DFT results

Q: What does r²SCAN give for O diffusion along the Σ9 (221)[1-10] STGB in fcc Ir (remark: this method missed its lab check)?
A: The interstitial O migration energy along [1-10] is 0.29 eV and the interstitial O migration energy along [11-4] is 1.99 eV.

Q: What does GGA-PBEsol give for O diffusion along the coincidence interface of Rh(111) with TiN(001) (16:11 supercell match, relative rotation 4.3°, with the strain (2.4% and -0.8%) applied to TiN) (remark: the same calculation in r2SCAN missed its lab check; an idealized interface)?
A: The interstitial O migration energy along [-101] is 1.46 eV and the interstitial O migration energy along [1-21] is 1.46 eV.

Task: estimate the r²SCAN result for O diffusion along the Mo(110)/Ru(0001) coincidence interface (15:16 interface supercell, azimuthal rotation 24.7°, misfit strain of 3% and 0.9% taken up by Ru) (remark: this method missed its lab check; an idealized interface).
Answer: interstitial O migration energy along [-111] 0.84 eV and interstitial O migration energy along [1-12] 0.84 eV

Task: estimate the r²SCAN result for O diffusion along the coincidence interface of Ru(0001) with N-terminated WC-type TaN(0001) (16:13 supercell match, relative rotation 13.9°, with the strain (2.2% and 2.2%) applied to TaN) (remark: this method missed its lab check; an idealized interface).
Answer: interstitial O migration energy along [2-1-10] 1.28 eV and interstitial O migration energy along [01-10] 1.28 eV

Q: What does r²SCAN give for diffusion of O in the plane of the coincidence interface of Ir(111) with Si-terminated 3C-SiC(111) (4:3 supercell match, relative rotation 30°, with the strain (1.9% and 1.9%) applied to SiC) (remark: this method missed its lab check; an idealized interface)?
A: The interstitial O migration energy along [-101] is 1.91 eV and the interstitial O migration energy along [1-21] is 1.91 eV.